| Compound | Case | Theory | Remark | Result |
|---|---|---|---|---|
| amorphous HfO2 with 6.7×10¹⁴ OH/cm² | reaction O-H* + ZnEt2 → O-ZnEt* + C2H6 (ZnEt2 = diethylzinc) at a full inhibitor layer of (dimethylamino)trimethylsilane (bound by SiMe3(NMe2) + H* → SiC3H9* + C2H7N; 2.5 per nm²), less one molecule per cell,, lateral cell area 1.19 nm², under 10 Pa of gas | transition-state theory on ωB97M-V//r2SCAN+rVV10 | not checked against measurements; one patch of a glass that a learned potential made; with estimated vibrations | Arrhenius activation energy for reaction from the adsorbed state (250 °C) 0.47 eV; log10(k/s⁻¹) from the adsorbed state at 250 °C 8.7; log10 of the backward rate constant (s⁻¹) at 250 °C -2.4; kB T² d ln k_des/dT for the gaseous product at 250 °C 0.31 eV; log10 of the rate coefficient for desorption of the gaseous product in s⁻¹ at 250 °C 11.6; lg of the reactive collision probability at the surface at 250 °C -0.1 |
| bare W(110) | reaction [C6H5O3P]H* + HfCl4 → [C6H5O3P]HfCl3* + HCl at a full inhibitor layer of phenylphosphonic acid (bound by PhPO3H2 → PC6H6O3* + ½ H2; 2.0 per nm²), 1.48 nm² cell, gas at 10 Pa | transition-state theory on r2SCAN+rVV10 | not checked against measurements; with estimated vibrations | Arrhenius activation energy for reaction from the adsorbed state (250 °C) 0.73 eV; lg(A/s⁻¹) for the forward reaction of the adsorbed reactant, T = 250 °C 13.1; log10(k/s⁻¹) from the adsorbed state at 250 °C 6.1; log10 of the backward rate constant (s⁻¹) at 250 °C 11.9; kB T² d ln k_des/dT for the gaseous product at 250 °C 0.44 eV; log10 A (s⁻¹) for desorption of the gaseous product at 250 °C 16.3 |
| bare TiN(100) slab | reaction Ru(EtCp)(NC4H4) → C11H12NRu* + H* (by C-H scission, on the surface's metal atoms; Ru(EtCp)(NC4H4) = (ethylcyclopentadienyl)(pyrrolyl)ruthenium) at a full inhibitor layer of butanethiol (bound by BuSH → C4H9S* + ½ H2; 5.6 per nm²), lateral cell area 1.78 nm², under 10 Pa of gas | transition-state theory on r2SCAN+rVV10 | not checked against measurements; a structure isn't fully relaxed; from a constrained structure, not a true saddle; its electronic state is in doubt; the inhibitors move aside, over an unknown barrier; the reference layer relaxed to a lower form; with estimated vibrations | Arrhenius activation energy for reaction from the adsorbed state (250 °C) 6.16 eV; lg(A/s⁻¹) for the forward reaction of the adsorbed reactant, T = 250 °C 13.1; log10(k/s⁻¹) from the adsorbed state at 250 °C -46.2 |
| amorphous MoO3 with 4.1 OH per nm² (a model of molybdenum's native oxide), carrying the product of O-H* + Ru(dmpd)2 → O-Ru(dmpd)* + Hdmpd | reaction Ru(dmpd)* + H2 → RuH(dmpd)* + H* (with that H on an atom that held the fragment), lateral cell area 1.46 nm², under 10 Pa of gas | transition-state theory on rev-vdW-DF2//r2SCAN+rVV10 | not checked against measurements; from a constrained structure, not a true saddle; one patch of a glass that a learned potential made; the precursor's own reaction is doubtful; with estimated vibrations | Arrhenius activation energy for reaction from the adsorbed state (250 °C) 1.07 eV; log10(k/s⁻¹) from the adsorbed state at 250 °C 1.5; log10 of the backward rate constant (s⁻¹) at 250 °C 2.5; log10(r_fwd / s⁻¹) per site at 250 °C, reverse reaction neglected -6.4 |
| amorphous WO3 with 4.1 OH/nm² (model of the native oxide on W) | reaction O-H* + MoCl5 → O-MoCl4* + HCl at a full inhibitor layer of 3-hexyne (bound by hexyne + H* → C6H11*; 2.7 per nm²), less one molecule per cell,, lateral cell area 1.46 nm², under 10 Pa of gas | transition-state theory on HSE06-D3(BJ)//r2SCAN+rVV10 | not checked against measurements; from a constrained structure, not a true saddle; one patch of a glass that a learned potential made; the products lie above the transition state; with estimated vibrations | Arrhenius activation energy for reaction from the adsorbed state (400 °C) 1.02 eV; log10(k/s⁻¹) from the adsorbed state at 400 °C 6.4; lg of the reactive collision probability at the surface at 400 °C -5.0 |
| β-Si3N4(0001) with 6.0 OH and 6.0 NH per nm², carrying the product of O-H* + Ru(PhEt)(Et-chd) → O-Ru(PhEt)(Et-chd·H)* | reaction Ru(PhEt)(Et-chd·H)* + H2 → RuH(PhEt)* + Et-chd·H2, 1.50 nm² cell, gas at 10 Pa | transition-state theory on r2SCAN+rVV10 | not checked against measurements; a lower path may exist; the slab has a lower form | Arrhenius activation energy for reaction from the adsorbed state (250 °C) 0.72 eV; lg(A/s⁻¹) for the forward reaction of the adsorbed reactant, T = 250 °C 10.7; log10(k/s⁻¹) from the adsorbed state at 250 °C 3.7; lg of the reactive collision probability at the surface at 250 °C -9.7 |
| bare copper(100) | reaction [C4H9S]* + Hf(NMe2)4 → NMe2* + [C4H9S]Hf(NMe2)3* (Hf(NMe2)4 = tetrakis(dimethylamido)hafnium) at a full inhibitor layer of butanethiol (bound by BuSH → C4H9S* + ½ H2; 5.9 per nm²), lateral cell area 1.01 nm², under 10 Pa of gas | transition-state theory on r2SCAN+rVV10 | not checked against measurements; a higher saddle may lie on the way; a surface atom is drawn up, over an unknown barrier; an inhibitor lifts off the surface, over an unknown barrier; from a constrained structure, not a true saddle; includes a rearrangement of the surface; the top may be a constrained point on the way into the layer; with estimated vibrations | Arrhenius activation energy for reaction from the adsorbed state (250 °C) 2.96 eV; lg(A/s⁻¹) for the forward reaction of the adsorbed reactant, T = 250 °C 9.9; log10(k/s⁻¹) from the adsorbed state at 250 °C -18.7; log10(r_fwd / s⁻¹) per site at 250 °C, reverse reaction neglected -27.9 |
| amorphous Al2O3 with 7.2×10¹⁴ OH/cm² | reaction C8H11O3Si* + H2 → C8H12O3Si + H* at a full inhibitor layer of trimethoxy(phenyl)silane (bound by SiPh(OMe)3 + H* → SiC8H11O2* + CH4O; 1.8 per nm²), lateral cell area 1.11 nm², under 10 Pa of gas | transition-state theory on r2SCAN+rVV10 | this method missed its lab check on layers' densities and losses; crowded by its periodic images; one patch of a glass that a learned potential made; the slab has a lower form; with estimated vibrations | Arrhenius activation energy for reaction from the adsorbed state (250 °C) 1.75 eV; lg(A/s⁻¹) for the forward reaction of the adsorbed reactant, T = 250 °C 10.6; log10(k/s⁻¹) from the adsorbed state at 250 °C -6.3; lg of the reactive collision probability at the surface at 250 °C -24.9 |
| bare Co(0001) | reaction CoCp(CO)2 → Co(C5H5)(CO)* + CO* (CoCp(CO)2 = dicarbonyl(cyclopentadienyl)cobalt) at a full inhibitor layer of acetylacetone (enol) (bound by Hacac → C5H7O2* + ½ H2; 2.7 per nm²), 1.47 nm² cell, gas at 10 Pa | transition-state theory on r2SCAN+rVV10 | not checked against measurements; from a constrained structure, not a true saddle; the inhibitors move aside, over an unknown barrier; the top may be a constrained point on the way into the layer; with estimated vibrations | Arrhenius activation energy for reaction from the adsorbed state (250 °C) 1.43 eV; lg(A/s⁻¹) for the forward reaction of the adsorbed reactant, T = 250 °C 11.6; log10(k/s⁻¹) from the adsorbed state at 250 °C -2.2; log10 of the backward rate constant (s⁻¹) at 250 °C -5.4; lg of the reactive collision probability at the surface at 250 °C -15.0 |
| amorphous SiO2 with 4.1×10¹⁴ OH/cm² | reaction C8H11O2Si* + H2O → C8H12O3Si + H* at a full inhibitor layer of trimethoxy(phenyl)silane (bound by SiPh(OMe)3 + H* → SiC8H11O2* + CH4O; 2.1 per nm²), lateral cell area 1.45 nm², under 10 Pa of gas | transition-state theory on ωB97M-V//r2SCAN+rVV10 | r2SCAN+rVV10 missed its lab check on layers' densities and losses; a higher saddle may lie on the way; one patch of a glass that a learned potential made; the slab has a lower form | Arrhenius activation energy for reaction from the adsorbed state (250 °C) 1.65 eV; log10(k/s⁻¹) from the adsorbed state at 250 °C -3.8; log10 of the backward rate constant (s⁻¹) at 250 °C 1.3; lg of the reactive collision probability at the surface at 250 °C -14.7 |
| Si(100)-(2×1), with one H on each dimer atom, carrying the product of Ru(chd)(CO)3 → Ru(chd)(CO)2* + CO | reaction RuH(chd)(CO)2* + H2 → RuH(chd)(CO)(H2)* + CO, lateral cell area 1.18 nm², under 10 Pa of gas | transition-state theory on HSE06-D3(BJ)//r2SCAN+rVV10 | not checked against measurements; an unconfirmed saddle; other bonds change too; the saddle may be that of another motion; with estimated vibrations | Arrhenius activation energy for reaction from the adsorbed state (250 °C) 1.76 eV; log10(k/s⁻¹) from the adsorbed state at 250 °C -7.1; log10 of the backward rate constant (s⁻¹) at 250 °C 9.5; lg of the reactive collision probability at the surface at 250 °C -19.6 |
| bare ruthenium(0001) | reaction RuO4 → RuO3* + O* at a full inhibitor layer of octylphosphonic acid (bound by OctPO3H2 → PC8H18O3* + ½ H2; 5.7 per nm²), less one molecule per cell,, lateral cell area 1.57 nm², under 10 Pa of gas | transition-state theory on optB88-vdW//r2SCAN+rVV10 | not checked against measurements; a structure isn't fully relaxed; from a constrained structure, not a true saddle; other bonds change too; the adsorbed precursor is ionized, so this holds only at about one per cell; the reference layer relaxed to a lower form; the top may be a constrained point on the way into the layer; with estimated vibrations | Arrhenius activation energy for reaction from the adsorbed state (250 °C) 0.48 eV; log10(k/s⁻¹) from the adsorbed state at 250 °C 7.4 |